{"compound": "NH₃* + Br* -> NH₂* + HBr* step on the Si-terminated tetragonal MoSi₂(112) slab", "method": "harmonic transition-state theory on optB88-vdW//rev-vdW-DF2", "remark": "the same calculation in rev-vdW-DF2 missed its lab check on barriers; a lower minimum lies just before the saddle", "log₁₀(k1/s⁻¹), forward step, per site with θ = 1 for each adsorbed reactant, T = 200 °C": 2.5, "log₁₀(k1/s⁻¹), forward step, per site with θ = 1 for each adsorbed reactant, T = 300 °C": 4.5, "log₁₀(k1/s⁻¹), forward step, per site with θ = 1 for each adsorbed reactant, T = 400 °C": 5.9}
{"compound": "surface reaction CNH_ads → CN_ads + H_ads on single-crystal Mo(321)", "method": "harmonic transition-state theory on rev-vdW-DF2", "remark": "this method missed its lab check on barriers", "log10 kf(200 °C) in s⁻¹": 4.2, "log10 kf(300 °C) in s⁻¹": 5.8, "log10 kf(400 °C) in s⁻¹": 6.9, "log10(k_rev/s⁻¹) at 300 °C, per site at unit coverages": -2.4}